Simulation summary

Ge2SnSiO8 (P1) by PBEsol => cell length a 5.174 Å, b lattice parameter 5.217 Å, c lattice constant 8.749 Å, ρ_calc 3.391 g/cm3, nearest-neighbor distance averaged over all atoms 1.716 Å, shortest center-to-vertex distance in the Sn coordination polyhedron 1.934 Å